We ran DFT (r2SCAN) on a sheet of Y2C2IBr and found that its work function is 4.38 eV. When the (11-20) surface plane of GeSi3C3Sn (P3m1, #156) (d_slab = 8.5 Å) is calculated with DFT-PBE, the work function is 4.61 eV.